Computed values

PBE predicts that CoNiSi2 (Pmc21) has a ΔEf of -0.53 eV/atom.